DFT-LDA predicts that Br substituting for S (site 8 of 8) in HfZr2TiS8 (space group P1) (1 in 16) has a calculated energy gap between occupied and unoccupied states of 0.000 eV.

r2SCAN meta-GGA gives B(N) in tetragonal Hf₄CN (space group I4₁md, #109) (1 in 6) a substitutional energy of 3.07 eV.

HSE06 hybrid DFT predicts that neutral Va(Se) (site 4 of 7) in trigonal MgCd₇SSe₇ (space group P3m1, #156) (48-atom cell) has a calculated widest band gap in the vicinity of the Fermi level of 1.786 eV and a calculated energy gap between occupied and unoccupied states of 1.786 eV.

HSE06 hybrid DFT gives a (100) thin film of chromium diphosphide (about 7 Å thick) a DOS within ~0.2 eV of EF of 0.194 states/eV per atom.

HSE06 hybrid DFT predicts that tetragonal Na₃AuO₂ (space group P4₂/mnm, #136) has a calculated direct band gap of 3.069 eV.

r²SCAN+D3(BJ) gives neutral Va(K) (site 2 of 2) in rhombohedral K₄RuN₆O₁₂ (space group R3̄, #148) (46-atom cell) a total spin moment per cell of 1 μ_B.

r²SCAN+rVV10 predicts that Sn(In) in trigonal InAl₅Sb₆ (space group P3m1, #156) (1 in 4) (remark: doubtful: it includes the strain energy of another functional's geometry) has a substitutional energy of 1.21 eV.

HSE06 hybrid DFT gives trigonal Ta₂W₃MoN₆ (space group P3m1, #156) a DOS within ~0.4 eV of EF of 0.483 states/eV per atom.

HSE06 hybrid DFT predicts that Sc4AsTe4 (space group I4/m) has a calculated bandgap energy of 0.00 eV.

HSE06 hybrid DFT gives Mo(Fe) in monoclinic Hf₅FeSb₂ (space group C2/c, #15) (1 in 4) (remark: doubtful: it includes the strain energy of another functional's geometry) a substitutional energy of -0.46 eV.

r²SCAN+D4 gives neutral Va(O) (2-fold site) in rhombohedral CaGa₂As₂O₇ (space group R32, #155) (36-atom cell, from the pure elements) an E_form of 3.37 eV.

r2SCAN meta-GGA predicts that tetragonal nickel monoselenide (space group P4₂/mnm, #136) has a DOS within ~0.2 eV of EF of 0.734 states/eV per atom.

r²SCAN+D3(BJ)-ATM predicts that neutral Va(Ag) (site 1 of 2) in tetragonal Pd₁₂Ag₃Cu (space group P4/mmm, #123) (32-atom cell, from the pure elements) has an E_form of 1.62 eV.

DFT (PBEsol) gives a (010) slab of monoclinic Y₆BSe₃S₂ (space group C2/m, #12) (5.9 Å film) an E_surf of 1.04 J/m2.

DFT (PBEsol) gives a (101) slab of tetragonal MgNb₂Ir₃ (space group P4/mmm, #123) (11.3 Å film) an E_vac − EF of 4.22 eV.

HSE06 hybrid DFT gives Mo(Hf) (next to 6 C) in trigonal HfZrCN (space group P3m1, #156) (1 in 8) a substitutional energy of 1.72 eV.

HSE12s predicts that hexagonal Sc₄SnBiN₂ (space group P6̄m2, #187) has a DOS within ~0.2 eV of EF of 0.405 states/eV per atom.

PBEsol+DMFT predicts that neutral Va(Pt) (site 1 of 5) in tetragonal VMoPt₁₄ (space group P4/mmm, #123) (32-atom cell) has a maximum long-time d-shell magnetic moment in the paramagnetic phase of 0.595 μ_B and a largest instantaneous d-shell magnetic moment of 1.960 μ_B.

HSE06 hybrid DFT gives Au3Cu8 (space group C2/m) a calculated bandgap energy of 0.00 eV.

mTASK predicts that Pb(Ag) in monoclinic RbAg₂PS₂Se₂ (space group C2, #5) (1 in 8) has a calculated energy gap between occupied and unoccupied states of 1.113 eV.

HSE06 hybrid DFT gives a (110) film of CaSnO3 (about 12 Å thick (on the ordered crystal's own axes)) an E_vac − E_CBM of 3.53 eV.

rVV10 gives B19 VPt (space group Pmma, #51) a DOS within ~0.4 eV of EF of 1.029 states/eV per atom.

r2SCAN meta-GGA gives Ga(As) in cubic Ni₂As (space group Fm3̄m, #225) (25% Ga) a DOS within ~0.4 eV of EF of 0.693 states/eV per atom.

PET-OMat-S (machine-learned potential) gives neutral Sbᵢ in hexagonal Sc₁₀Ga₃Sb₃ (space group P6̄2m, #189) (32-atom cell, from the pure elements) an E_form of -0.86 eV.